Calculated properties

With r2SCAN, we obtain for tetragonal La$_{2}$Cu$_{2}$AsO$_{2}$S (P4mm) a size of the As NMR quadrupolar coupling C$_{Q}$ of 98.4 MHz, a highest nuclear quadrupole resonance frequency of arsenic of 49.2 MHz, a principal component of the electric field gradient at the oxygen site of 0.88 ×10²¹ V/m², an EFG asymmetry (O) of 0.09, a size of the O NMR quadrupolar coupling C$_{Q}$ of 0.546 MHz and a highest nuclear quadrupole resonance frequency of oxygen of 0.164 MHz.

With r2SCAN+U, we obtain for orthorhombic LiMn(HPO$_{4}$)$_{2}$ (P2$_{1}$2$_{1}$2) a size of the Mn NMR quadrupolar coupling C$_{Q}$ of 24.2 MHz, a highest nuclear quadrupole resonance frequency of manganese of 7.02 MHz, a principal component of the electric field gradient at the hydrogen site of 2.39 ×10²¹ V/m², an EFG asymmetry (H) of 0.18, a size of the H NMR quadrupolar coupling C$_{Q}$ of 0.165 MHz and a highest nuclear quadrupole resonance frequency of hydrogen of 0.131 MHz.

Calculations on trigonal CsNaThF$_{6}$ (P$\bar{3}$) with r2SCAN yield a size of the Na NMR quadrupolar coupling C$_{Q}$ of 3.99 MHz, a highest nuclear quadrupole resonance frequency of sodium of 1.99 MHz, a principal component of the electric field gradient at the thorium site of -17.8 ×10²¹ V/m², an EFG asymmetry (Th) of 0.00, a size of the Th NMR quadrupolar coupling C$_{Q}$ of 1338 MHz and a highest nuclear quadrupole resonance frequency of thorium of 402 MHz.

Calculations on SrAuZnSn2 (I-4m2) with r2SCAN yield a size of the Zn NMR quadrupolar coupling C$_{Q}$ of 9.64 MHz, a highest nuclear quadrupole resonance frequency of zinc of 2.89 MHz, a principal component of the electric field gradient at the tin site of 6.72 ×10²¹ V/m² and an EFG asymmetry (Sn) of 0.48.

Calculations on trigonal ThMgPd$_{2}$Ge$_{2}$ (P$\bar{3}$m1) with r2SCAN yield a size of the Mg NMR quadrupolar coupling C$_{Q}$ of 1.52 MHz, a highest nuclear quadrupole resonance frequency of magnesium of 0.456 MHz, a principal component of the electric field gradient at the palladium site of 4.95 ×10²¹ V/m², an EFG asymmetry (Pd) of 0.00, a size of the Pd NMR quadrupolar coupling C$_{Q}$ of 79.1 MHz and a highest nuclear quadrupole resonance frequency of palladium of 23.7 MHz.

With r2SCAN, we obtain for Hf2Pd3In (Cmmm) a size of the In NMR quadrupolar coupling C$_{Q}$ of 225 MHz and a highest nuclear quadrupole resonance frequency of indium of 36.0 MHz.

Calculations on orthorhombic LaAuGa (Pnma) with r2SCAN yield a size of the Ga NMR quadrupolar coupling C$_{Q}$ of 29.3 MHz and a highest nuclear quadrupole resonance frequency of gallium of 14.6 MHz.

With r2SCAN, we obtain for Rb2KZn2F7 (I4/mmm, No. 139) a size of the K NMR quadrupolar coupling C$_{Q}$ of 0.188 MHz, a highest nuclear quadrupole resonance frequency of potassium of 0.094 MHz, a principal component of the electric field gradient at the zinc site of -1.69 ×10²¹ V/m², an EFG asymmetry (Zn) of 0.00, a size of the Zn NMR quadrupolar coupling C$_{Q}$ of 4.99 MHz and a highest nuclear quadrupole resonance frequency of zinc of 1.50 MHz.

With r2SCAN, we obtain for tetragonal CaBi$_{2}$S$_{2}$F$_{4}$ (I4/mmm) a size of the Bi NMR quadrupolar coupling C$_{Q}$ of 63.2 MHz, a highest nuclear quadrupole resonance frequency of bismuth of 10.5 MHz, a principal component of the electric field gradient at the sulfur site of -2.42 ×10²¹ V/m², an EFG asymmetry (S) of 0.00, a size of the S NMR quadrupolar coupling C$_{Q}$ of 4.07 MHz and a highest nuclear quadrupole resonance frequency of sulfur of 2.03 MHz.

Calculations on Ba2Mg4GaSi3 (P-4m2) with r2SCAN yield a size of the Ga NMR quadrupolar coupling C$_{Q}$ of 53.7 MHz and a highest nuclear quadrupole resonance frequency of gallium of 26.9 MHz.

With r2SCAN+U+rVV10, we obtain for trigonal FrBiMnCl$_{6}$ (P312) a size of the Cl NMR quadrupolar coupling C$_{Q}$ of 14.8 MHz and a highest nuclear quadrupole resonance frequency of chlorine of 8.28 MHz.

Calculations on InSbBr4 (C2/c) with r2SCAN+rVV10 yield a size of the Sb NMR quadrupolar coupling C$_{Q}$ of 214 MHz and a highest nuclear quadrupole resonance frequency of antimony of 63.0 MHz.